Simulation summary

SiC [F-43m], P on Si's site at the C core of the Lomer edge dislocation, Burgers vector 1/2⟨110⟩, line along ⟨110⟩, glide plane (001), core structure: 5/7 ring, one defect per 12.3 Å of line; DFT (r2SCAN) (remark: the crystal between the cell's cores is strongly sheared); dNN(P), bulk, q = +1: 1.82 Å; net charge on the phosphorus atom from Löwdin population analysis, for the bulk defect with total charge +1: 1.29 e